Relaxed structures from a DFT study of N on O's site near the interface of amorphous HfO2 on amorphous InGaZn4O7

They can include metastable forms and reference structures, such as a clean host or a free molecule. Learned potentials proposed many of the starting structures, and made any amorphous part.

A periodic cell (Ga11Hf40In11NO156Zn44, charge +1), relaxed in r2SCAN:
263
Lattice="11 0 0 0 11 0 0 0 26.5684" pbc="T T T"
O 4.49 8.515 0.098
In 2.453 2.662 0.601
O 2.989 6.37 0.594
O 10.966 7.074 0.601
O 6.837 8.958 0.902
O 9.732 9.49 0.904
Zn 7.355 7.056 1.084
O 1.92 9.916 1.14
Zn 0.182 10.84 1.098
O 1.409 4.334 1.286
O 6.154 5.502 1.288
Zn 5.811 1.681 1.427
Zn 2.894 8.293 1.361
O 5.102 10.87 1.484
In 8.018 10.509 1.654
Zn 4.425 5.965 1.997
Zn 10.127 7.904 2.217
Zn 3.279 10.927 2.159
O 10.519 1.089 2.403
O 5.263 3.239 2.421
O 7.577 1.369 2.51
O 2.632 1.771 2.451
Zn 5.567 9.043 2.505
O 8.836 4.01 2.685
Zn 6.861 4.282 2.685
O 8.417 7.146 2.725
O 4.189 7.765 2.829
Ga 9.125 2.241 2.991
Zn 1.433 5.084 3.055
Zn 0.928 1.835 3.541
O 3.412 5.369 3.585
O 0.128 6.416 3.634
O 7.027 9.859 3.583
In 3.713 3.177 3.775
O 10.244 9.099 3.92
O 3.968 10.571 3.995
In 8.997 5.662 4.101
Zn 5.801 0.224 4.321
O 1.647 3.479 4.335
O 2.167 8.352 4.524
O 7.022 4.857 4.583
Ga 3.551 6.995 4.614
Zn 8.231 8.77 4.626
Zn 10.179 10.952 4.621
O 9.817 1.901 4.711
Ga 0.402 7.88 4.751
O 1.253 0.304 5.032
O 5.041 2.068 4.998
Ga 2.709 10.026 5.158
Zn 6.379 3.354 5.529
O 8.242 7.165 5.666
O 5.025 7.377 5.653
Zn 1.02 4.692 5.823
O 10.02 4.978 5.861
O 8.882 10.349 6.038
Zn 6.491 6.139 6.072
Zn 9.539 3.109 6.217
O 2.384 6.086 6.192
O 6.009 10.849 6.329
Ga 1.151 1.377 6.57
O 0.096 7.913 6.56
Zn 4.667 1.287 6.739
Zn 5.35 8.978 6.691
O 7.726 2.429 6.793
Ga 7.699 0.49 6.898
O 0.505 3.048 6.914
O 5.329 4.513 6.88
O 3.281 9.472 6.861
O 2.828 1.115 7.322
In 9.45 6.578 7.323
Zn 10.229 9.578 7.336
Zn 3.679 5.306 7.474
Zn 1.977 7.682 7.531
O 0.038 0.363 7.649
O 7.623 5.509 7.969
O 6.332 8.344 8.296
In 6.549 3.653 8.436
Ga 2.657 10.487 8.432
O 5.188 2.015 8.487
O 7.687 0.266 8.715
Zn 0.656 3.919 8.706
O 10.692 5.6 8.727
O 9.394 8.413 8.719
O 3.456 6.918 8.809
O 1.409 9.148 8.781
O 2.614 4.176 8.894
Zn 3.304 2.377 9.204
Ga 0.226 0.962 9.394
Zn 4.624 8.37 9.396
Zn 5.741 0.541 9.589
In 6.74 6.469 9.583
O 4.178 10.262 9.571
O 2.036 0.815 9.784
O 10.673 2.633 9.794
In 7.702 9.355 9.768
O 5.339 4.918 10.04
In 10.933 8.973 10.288
Zn 8.258 1.365 10.411
O 7.348 3.129 10.415
O 10.099 10.918 10.358
In 3.285 5.547 10.453
Ga 10.288 5.943 10.461
O 6.065 8.031 10.804
O 8.431 6.145 10.871
O 6.892 0.005 11.073
O 4.054 2.127 11.051
O 0.536 7.151 11.067
Zn 5.559 3.381 11.388
In 3.325 0.02 11.518
O 8.937 8.895 11.478
Zn 8.42 4.286 11.619
O 10.424 4.579 11.718
Zn 10.768 2.646 11.754
O 1.579 9.847 11.92
O 3.702 6.97 12.03
O 2.303 4.646 12.11
Zn 2.056 8.005 12.17
Zn 9.42 10.655 12.224
O 9.074 1.626 12.28
Zn 2.73 2.705 12.399
Zn 8.31 7.411 12.533
Ga 5.177 7.981 12.498
O 4.704 9.758 12.574
Zn 6.36 10.818 12.925
O 1.014 1.861 12.969
Zn 0.571 5.473 13.063
O 5.139 4.046 13.198
O 6.531 7.072 13.392
O 3.73 0.952 13.479
O 8.182 4.14 13.55
Zn 3.467 5.119 13.689
Zn 1.04 10.904 13.691
O 6.529 1.643 13.787
Ga 8.258 2.308 13.845
O 1.391 7.15 13.775
O 9.53 6.697 13.896
O 10.199 10.002 13.863
Zn 6.493 5.133 13.956
Zn 10.739 8.155 14.314
O 7.142 9.623 14.274
O 2.952 3.221 14.397
O 10.925 4.312 14.633
Zn 4.068 10.276 14.6
Hf 4.798 2.252 14.702
O 4.491 8.239 14.765
O 2.167 9.761 14.905
Hf 1.128 2.736 14.999
O 9.287 1.554 15.171
Hf 8.723 10.377 15.346
Hf 9.273 5.282 15.351
Hf 2.553 7.739 15.431
O 3.08 5.782 15.508
Hf 6.488 7.883 15.498
O 0.96 0.896 15.597
O 7.257 5.937 15.599
O 4.763 0.715 16.055
O 5.086 3.781 16.105
O 8.443 8.398 16.113
O 8.153 3.788 16.221
O 0.612 7.976 16.159
O 7.525 0.48 16.562
O 10.227 10.055 16.603
O 1.833 3.349 16.805
Hf 1.287 10.32 16.865
O 5.389 6.573 17.028
O 5.873 9.127 17.008
O 9.798 6.073 17.148
Hf 8.732 2.093 17.216
Hf 3.397 4.648 17.208
O 2.864 8.776 17.23
Hf 6.586 4.73 17.376
Hf 10.042 8.104 17.431
Hf 5.851 0.089 17.681
O 10.238 3.523 17.926
O 1.923 0.736 18.086
Hf 4.483 7.949 18.166
O 10.149 1.068 18.314
O 7.261 2.893 18.357
O 3.009 6.255 18.433
Hf 0.9 2.349 18.528
O 4.932 4.303 18.581
O 0.273 9.432 18.65
O 7.697 5.866 18.807
O 8.72 8.686 18.948
O 7.533 0.328 19.045
O 4.757 9.873 18.999
O 2.429 3.772 19.148
O 5.063 1.478 19.235
Hf 9.653 5.083 19.161
O 0.358 6.88 19.412
Hf 9.398 10.637 19.603
O 5.585 7.378 19.825
Hf 4.192 3.191 20.123
Hf 1.855 5.615 20.137
Hf 7.656 7.521 20.164
Hf 7.279 2.016 20.335
Hf 1.091 8.736 20.338
O 8.726 3.656 20.369
O 0.149 4.423 20.395
O 0.684 1.888 20.519
O 2.449 10.255 20.63
Hf 4.395 10.958 20.596
O 9.084 1.208 20.876
O 9.097 6.425 20.942
O 2.715 7.502 20.9
O 5.927 3.412 21.107
O 10.952 10.352 21.061
O 3.352 1.632 21.318
O 6.229 0.504 21.423
O 3.377 4.764 21.377
O 8.456 9.613 21.378
Hf 10.145 2.831 21.552
Hf 4.757 7.363 21.701
Hf 1.576 0.646 21.88
O 4.822 9.412 21.885
O 6.826 7.923 22.087
O 0.094 8.12 22.092
O 1.211 5.855 22.383
O 5.86 5.854 22.633
Hf 6.745 9.973 22.608
Hf 10.082 6.398 22.709
O 7.759 2.452 22.751
O 0.97 3.184 22.858
Hf 9.988 9.941 22.881
Hf 6.401 3.959 23.017
O 9.63 4.42 22.963
O 10.759 0.991 23.057
Hf 2.524 4.362 23.235
O 1.691 9.739 23.162
O 3.772 7.446 23.449
Hf 1.754 7.684 23.414
O 4.447 3.396 23.505
N 8.431 5.112 23.571
O 9.02 8.023 23.67
O 8.305 10.737 23.735
O 2.305 1.016 23.855
Hf 7.143 7.016 24.073
O 5.756 0.576 24.2
O 6.262 8.818 24.48
Hf 7.711 1.457 24.632
Hf 4.092 1.723 24.629
O 0.107 6.86 24.58
Hf 0.42 2.287 24.668
O 2.46 5.754 24.712
O 10.752 9.763 24.881
O 2.34 3.167 25.112
O 6.818 3.318 25.067
O 9.454 2.19 25.236
Zn 9.027 4.16 25.211
O 5.678 6.003 25.219
Hf 1.866 10.337 25.171
O 2.198 8.343 25.319
O 10.957 4.204 25.518
Hf 3.997 7.059 25.464
Hf 9.905 8.123 25.735
O 3.748 10.917 25.667
O 8.226 7.009 25.887
Hf 5.628 10.096 26.066
O 1.044 1.05 26.235
Zn 5.742 4.295 26.348
Hf 1.097 5.657 26.307
O 7.187 0.492 26.422
O 4.526 2.566 26.46

A periodic cell (Ga11Hf40In11NO156Zn44, charge +1), relaxed in r2SCAN:
263
Lattice="11 0 0 0 11 0 0 0 26.5684" pbc="T T T"
O 4.385 8.533 0.148
O 2.957 6.397 0.65
O 10.961 7.114 0.567
In 1.477 2.513 0.885
O 9.716 9.482 0.893
O 6.726 8.947 1.003
Zn 7.361 7.124 1.144
Zn 0.146 10.76 1.166
Zn 6.017 1.781 1.296
O 6.178 5.616 1.362
O 1.88 9.93 1.403
O 1.206 4.478 1.468
Zn 2.867 8.323 1.462
O 5.134 10.99 1.534
In 7.981 10.45 1.68
O 10.852 1.564 2.049
Zn 4.447 6.012 2.013
Zn 3.31 0.037 2.165
Zn 10.189 7.889 2.209
O 5.367 3.229 2.393
O 7.793 1.366 2.455
O 2.618 1.835 2.491
Zn 6.938 4.312 2.628
Zn 5.499 9.121 2.597
O 8.913 4.1 2.707
Ga 9.288 2.336 2.813
O 8.448 7.258 2.805
O 4.181 7.787 2.897
Zn 1.469 5.16 3.214
O 3.455 5.395 3.61
O 7.022 9.909 3.632
Zn 0.986 1.855 3.745
In 3.777 3.208 3.68
O 0.125 6.508 3.657
O 10.269 9.184 3.913
O 4.011 10.569 4.009
In 9.032 5.693 4.126
Zn 5.815 0.284 4.343
O 1.749 3.525 4.434
O 9.991 1.876 4.548
Zn 8.228 8.691 4.503
O 7.056 4.886 4.569
Ga 3.585 7.016 4.643
O 2.185 8.362 4.586
Zn 10.164 10.941 4.746
Ga 0.405 7.958 4.774
O 5.066 2.089 4.984
O 1.291 0.295 5.092
Ga 2.757 10.03 5.173
Zn 6.409 3.374 5.478
O 8.273 7.177 5.684
O 5.051 7.392 5.697
Zn 1.069 4.692 5.899
O 10.065 4.964 5.862
Zn 9.589 3.073 6.123
Zn 6.519 6.145 6.061
O 8.897 10.372 6.105
O 2.41 6.106 6.236
O 6.016 10.871 6.361
Ga 1.204 1.364 6.631
O 0.1 7.936 6.58
Zn 4.69 1.331 6.73
O 7.788 2.427 6.725
Zn 5.387 9.003 6.708
Ga 7.699 0.507 6.92
O 0.494 3.013 6.925
O 5.37 4.519 6.869
O 3.313 9.495 6.887
In 9.479 6.572 7.327
O 2.877 1.143 7.382
Zn 10.219 9.572 7.376
Zn 3.728 5.311 7.474
Zn 2.004 7.682 7.541
O 0.105 0.321 7.688
O 7.657 5.516 7.977
O 6.364 8.358 8.32
In 6.598 3.663 8.41
O 5.245 2.032 8.478
Ga 2.682 10.476 8.455
O 7.715 0.284 8.735
Zn 0.668 3.905 8.713
O 10.725 5.596 8.727
O 3.499 6.913 8.826
O 9.416 8.396 8.752
O 1.466 9.112 8.827
O 2.63 4.166 8.876
Zn 3.337 2.373 9.187
Ga 0.251 0.946 9.424
Zn 4.647 8.375 9.408
Zn 5.758 0.557 9.597
In 6.75 6.476 9.58
O 4.21 10.266 9.586
O 2.056 0.798 9.814
O 10.682 2.618 9.79
In 7.721 9.36 9.78
O 5.36 4.915 10.028
In 10.961 8.96 10.306
Zn 8.275 1.367 10.403
O 7.373 3.132 10.398
In 3.307 5.53 10.439
O 10.122 10.898 10.373
Ga 10.296 5.941 10.453
O 6.062 8.016 10.826
O 8.444 6.148 10.863
O 4.088 2.115 11.026
O 6.906 0 11.078
O 0.545 7.131 11.088
Zn 5.58 3.375 11.357
In 3.34 0.001 11.51
O 8.944 8.893 11.489
Zn 8.425 4.291 11.6
Zn 10.769 2.646 11.744
O 10.425 4.571 11.706
O 1.598 9.811 11.919
O 2.299 4.617 12.071
O 3.718 6.907 12.081
Zn 2.079 7.972 12.173
Zn 9.427 10.651 12.228
O 9.083 1.618 12.264
Zn 2.745 2.685 12.363
Zn 8.309 7.408 12.522
Ga 5.18 7.958 12.524
O 4.711 9.742 12.584
O 1.02 1.835 12.935
Zn 6.379 10.791 12.921
Zn 0.589 5.457 13.037
O 5.143 4.02 13.172
O 3.705 0.945 13.447
O 6.55 7.045 13.391
O 8.183 4.13 13.528
Zn 3.477 5.124 13.637
Zn 1.059 10.873 13.665
O 6.534 1.623 13.77
Ga 8.256 2.296 13.817
O 1.403 7.12 13.777
Zn 6.487 5.111 13.938
O 9.538 6.696 13.876
O 10.214 9.98 13.859
Zn 10.766 8.135 14.304
O 7.15 9.592 14.271
O 2.947 3.216 14.364
O 10.921 4.282 14.604
Zn 4.08 10.26 14.576
Hf 4.794 2.242 14.663
O 4.513 8.2 14.733
Hf 1.128 2.703 14.937
O 2.189 9.732 14.882
O 9.306 1.53 15.127
Hf 9.274 5.272 15.302
Hf 8.736 10.336 15.335
Hf 2.586 7.709 15.423
O 3.098 5.753 15.477
Hf 6.498 7.85 15.496
O 0.969 0.871 15.572
O 7.252 5.906 15.589
O 4.764 0.674 15.998
O 5.061 3.739 16.068
O 8.452 8.37 16.115
O 8.177 3.767 16.177
O 0.644 7.977 16.154
O 7.543 0.462 16.539
O 10.238 10.033 16.601
O 1.798 3.329 16.77
Hf 1.308 10.281 16.827
O 5.391 6.552 17.036
O 5.87 9.095 16.994
Hf 8.761 2.082 17.133
O 9.832 6.049 17.096
Hf 3.383 4.613 17.168
O 2.912 8.756 17.2
Hf 6.592 4.709 17.359
Hf 10.067 8.075 17.428
Hf 5.842 0.052 17.627
O 1.94 0.711 18.044
O 10.187 3.522 18.019
Hf 4.491 7.922 18.187
O 10.151 1.058 18.277
O 7.265 2.804 18.277
O 2.97 6.239 18.379
Hf 0.922 2.321 18.463
O 4.899 4.271 18.537
O 0.326 9.393 18.618
O 7.719 5.701 18.727
O 7.501 0.196 19.018
O 8.79 8.673 18.96
O 4.747 9.864 18.965
O 2.379 3.776 19.133
Hf 9.636 5.156 19.098
O 5.095 1.469 19.195
O 0.189 6.809 19.36
Hf 9.409 10.641 19.572
O 5.684 7.466 19.866
Hf 4.184 3.225 20.148
Hf 1.82 5.632 20.075
Hf 7.182 1.919 20.162
Hf 1.076 8.765 20.34
O 0.057 4.444 20.45
Hf 7.667 7.833 20.393
O 0.707 1.895 20.464
O 2.413 10.261 20.527
Hf 4.364 10.962 20.543
O 8.549 3.655 20.58
O 2.719 7.533 20.751
O 9.013 1.246 20.856
O 5.98 3.44 20.947
O 10.917 10.372 21.032
O 8.796 6.386 21.115
O 3.303 1.623 21.198
O 3.389 4.876 21.272
O 8.414 9.593 21.306
O 6.163 0.566 21.435
Hf 10.27 2.801 21.515
Hf 4.752 7.431 21.709
Hf 1.595 0.607 21.856
O 4.674 9.474 21.918
O 0.035 8.171 22.084
Hf 7.327 4.39 22.188
O 6.704 8.146 22.245
O 1.189 5.956 22.302
O 6.038 5.91 22.541
Hf 10.102 6.422 22.735
O 10.769 1.049 22.89
O 0.982 3.295 22.904
O 9.415 4.423 22.858
Hf 9.821 10.047 22.858
Hf 6.518 10.197 22.861
Hf 2.567 4.488 23.142
O 1.841 9.739 23.061
O 7.155 2.862 23.333
O 4.061 3.28 23.403
O 3.693 7.243 23.398
Hf 1.709 7.745 23.404
O 8.978 8.069 23.665
O 8.218 10.935 23.683
O 2.187 1.038 23.833
N 8.668 5.265 23.878
Hf 7.081 7.09 24.124
O 5.675 0.473 24.293
Hf 0.438 2.234 24.609
O 0.114 6.841 24.564
O 6.108 8.818 24.6
O 10.765 9.711 24.707
Hf 4.02 1.879 24.769
O 2.471 5.629 24.814
O 9.484 2.131 24.884
Hf 7.526 1.745 24.963
Hf 1.861 10.373 25.088
O 5.666 6.043 25.247
O 2.197 8.357 25.278
Zn 9.166 4.189 25.501
Hf 3.955 7.053 25.497
O 2.399 2.864 25.629
O 0.086 4.072 25.642
Hf 9.902 8.146 25.689
O 3.635 10.989 25.768
O 8.202 7.105 25.912
O 0.773 0.818 26.135
O 5.351 2.55 26.068
Hf 5.52 10.139 26.154
O 7.696 3.372 26.309
Zn 6.079 4.417 26.311
Hf 1.125 5.653 26.394
O 7.22 0.348 26.456

A periodic cell (Ga11Hf40In11NO156Zn44, charge +1), relaxed in r2SCAN:
263
Lattice="11 0 0 0 11 0 0 0 26.5684" pbc="T T T"
O 4.377 8.58 0.129
O 10.871 7.032 0.536
O 2.903 6.467 0.677
In 1.426 2.508 0.907
O 9.714 9.448 0.864
O 6.723 8.989 0.978
Zn 0.115 10.733 1.142
Zn 7.295 7.135 1.176
O 1.891 9.988 1.331
Zn 5.919 1.749 1.448
O 6.144 5.574 1.397
O 1.214 4.476 1.47
Zn 2.873 8.377 1.471
O 5.13 10.969 1.504
In 8.007 10.489 1.591
O 10.835 1.55 2.039
Zn 4.399 6.058 2.014
Zn 3.31 0.07 2.153
Zn 10.124 7.895 2.165
O 7.796 1.422 2.32
O 2.598 1.852 2.508
O 5.371 3.236 2.54
Zn 5.503 9.179 2.575
O 8.88 4.12 2.694
Zn 6.902 4.351 2.735
Ga 9.278 2.358 2.803
O 8.394 7.265 2.817
O 4.197 7.826 2.899
Zn 1.44 5.188 3.21
O 3.422 5.427 3.616
O 0.091 6.534 3.633
O 7.039 9.977 3.601
In 3.728 3.228 3.741
Zn 0.964 1.854 3.758
O 10.247 9.203 3.893
O 3.985 10.586 4.001
In 9.026 5.718 4.138
Zn 5.786 0.265 4.392
O 1.705 3.547 4.434
O 9.956 1.886 4.531
Zn 8.198 8.715 4.489
O 7.079 4.884 4.642
Ga 3.575 7.039 4.65
O 2.167 8.376 4.565
Zn 10.132 10.948 4.741
Ga 0.379 7.981 4.756
O 5.023 2.079 5.028
O 1.266 0.306 5.099
Ga 2.736 10.041 5.172
Zn 6.367 3.368 5.506
O 8.266 7.207 5.684
O 5.043 7.394 5.706
Zn 1.048 4.709 5.915
O 10.052 4.976 5.864
Zn 9.563 3.085 6.125
Zn 6.518 6.158 6.108
O 8.884 10.382 6.11
O 2.394 6.118 6.243
O 6.004 10.861 6.383
O 0.087 7.947 6.566
Ga 1.18 1.364 6.65
O 7.772 2.427 6.735
Zn 5.367 8.995 6.739
Zn 4.673 1.317 6.769
Ga 7.689 0.509 6.939
O 0.468 3.016 6.921
O 5.345 4.515 6.883
O 3.297 9.5 6.881
In 9.464 6.59 7.333
O 2.852 1.139 7.396
Zn 10.208 9.576 7.382
Zn 3.708 5.315 7.482
Zn 1.984 7.686 7.543
O 0.078 0.327 7.702
O 7.63 5.532 7.971
O 6.353 8.353 8.339
In 6.58 3.667 8.425
O 5.234 2.029 8.5
Ga 2.668 10.473 8.465
O 7.705 0.281 8.75
Zn 0.645 3.899 8.719
O 10.699 5.589 8.727
O 3.483 6.918 8.832
O 9.407 8.396 8.755
O 1.444 9.115 8.82
O 2.61 4.161 8.87
Zn 3.32 2.372 9.205
Ga 0.237 0.938 9.443
Zn 4.64 8.369 9.437
Zn 5.748 0.556 9.622
In 6.742 6.471 9.604
O 4.198 10.262 9.587
O 2.043 0.791 9.827
O 10.669 2.612 9.801
In 7.713 9.354 9.796
O 5.345 4.908 10.021
In 10.955 8.952 10.321
Zn 8.269 1.367 10.422
O 7.371 3.134 10.405
In 3.288 5.528 10.433
O 10.108 10.887 10.385
Ga 10.286 5.93 10.462
O 6.051 8.005 10.847
O 8.435 6.135 10.876
O 4.084 2.103 11.033
O 0.548 7.117 11.079
O 6.905 10.993 11.091
Zn 5.579 3.369 11.358
O 8.939 8.874 11.499
In 3.329 10.991 11.522
Zn 8.417 4.284 11.633
O 10.416 4.564 11.716
Zn 10.762 2.641 11.758
O 1.588 9.795 11.914
O 2.282 4.605 12.051
O 3.714 6.888 12.093
Zn 2.074 7.96 12.185
Zn 9.408 10.638 12.24
O 9.081 1.611 12.285
Zn 2.743 2.683 12.363
Zn 8.305 7.394 12.549
Ga 5.171 7.947 12.559
O 4.707 9.733 12.576
O 1.026 1.819 12.928
Zn 6.371 10.779 12.933
Zn 0.574 5.458 13.053
O 5.151 4.017 13.158
O 6.545 7.03 13.412
O 3.711 0.927 13.457
O 8.182 4.114 13.558
Zn 3.492 5.136 13.579
Zn 1.05 10.856 13.666
O 6.537 1.614 13.772
O 1.392 7.12 13.787
Ga 8.263 2.282 13.853
O 9.545 6.672 13.89
O 10.208 9.974 13.866
Zn 6.482 5.089 13.98
Zn 10.751 8.128 14.321
O 7.159 9.592 14.273
O 2.954 3.211 14.354
O 10.932 4.271 14.607
Zn 4.08 10.253 14.593
Hf 4.801 2.232 14.656
O 4.511 8.208 14.729
Hf 1.131 2.687 14.93
O 2.186 9.712 14.873
O 9.299 1.527 15.171
Hf 9.287 5.251 15.332
Hf 8.736 10.348 15.348
O 3.123 5.752 15.407
Hf 2.582 7.704 15.437
Hf 6.504 7.847 15.514
O 0.972 0.853 15.56
O 7.277 5.903 15.604
O 4.764 0.69 16.019
O 5.116 3.759 16.026
O 8.455 8.366 16.122
O 8.179 3.759 16.22
O 0.639 7.969 16.163
O 7.528 0.464 16.549
O 10.23 10.027 16.607
O 1.842 3.293 16.745
Hf 1.305 10.277 16.824
O 5.404 6.58 17.011
O 5.865 9.111 16.993
Hf 3.407 4.595 17.067
O 9.832 6.039 17.12
Hf 8.723 2.076 17.226
O 2.903 8.779 17.207
Hf 6.614 4.73 17.375
Hf 10.068 8.066 17.443
Hf 5.848 0.07 17.646
O 10.261 3.5 17.948
O 1.961 0.692 18.04
O 2.971 6.215 18.239
Hf 4.483 7.925 18.185
O 10.174 1.051 18.297
O 7.272 2.896 18.364
Hf 0.94 2.306 18.453
O 4.908 4.287 18.478
O 0.314 9.426 18.611
O 7.707 5.842 18.754
O 7.558 0.344 19.023
O 8.755 8.682 18.955
O 4.796 9.847 18.993
O 2.401 3.769 19.095
Hf 9.615 5.064 19.123
O 5.067 1.452 19.174
O 0.337 6.908 19.344
Hf 9.41 10.64 19.549
O 5.638 7.37 19.834
Hf 4.199 3.175 20.01
Hf 1.898 5.659 19.975
Hf 7.67 7.603 20.257
Hf 1.118 8.755 20.288
Hf 7.295 1.977 20.374
O 8.761 3.585 20.358
O 0.765 1.954 20.471
O 0.127 4.562 20.463
O 2.823 7.551 20.557
O 2.469 10.279 20.593
Hf 4.415 10.948 20.566
O 9.093 1.136 20.932
O 9.01 6.327 20.909
O 5.915 3.429 20.991
O 10.992 10.398 20.966
O 3.483 4.885 21.207
O 3.404 1.645 21.25
O 6.236 0.431 21.405
O 8.434 9.491 21.379
Hf 10.232 2.844 21.5
Hf 4.694 7.368 21.67
Hf 1.66 0.694 21.843
O 4.74 9.406 21.912
O 0.031 8.143 22.034
O 6.739 7.905 22.146
O 1.364 5.996 22.271
Hf 10.241 6.156 22.478
O 7.572 2.388 22.724
O 5.709 5.835 22.663
Hf 6.628 9.933 22.697
Hf 9.969 10.072 22.722
O 10.822 1.063 22.939
O 1.375 3.199 22.898
Hf 6.251 3.92 22.943
O 10.001 4.251 22.954
Hf 2.714 4.573 23.088
O 1.728 9.79 23.097
O 3.566 7.344 23.381
Hf 1.578 7.791 23.453
O 4.366 3.365 23.558
O 8.933 7.301 23.613
O 8.286 10.738 23.678
O 2.287 1.025 23.865
O 5.709 0.535 24.247
Hf 6.992 6.87 24.172
N 7.651 4.763 24.362
O 0.137 6.655 24.532
O 6.117 8.795 24.518
Hf 7.697 1.439 24.597
Hf 0.54 2.274 24.575
O 10.652 9.484 24.579
Hf 4.043 1.807 24.893
Zn 9.366 4.181 24.869
O 2.529 5.556 24.852
O 9.479 2.168 25.005
O 6.874 3.635 25.007
Hf 1.853 10.38 25.117
O 2.068 8.363 25.338
O 5.475 6.04 25.37
Hf 3.86 7.129 25.48
Hf 9.846 7.928 25.583
O 2.379 2.792 25.663
O 0.11 4.029 25.652
O 3.665 10.945 25.75
O 8.065 7.184 25.969
O 0.702 0.78 26.06
Hf 5.587 10.111 26.082
O 7.272 0.385 26.33
O 5.087 2.547 26.396
Hf 1.124 5.636 26.381
Zn 5.699 4.394 26.452
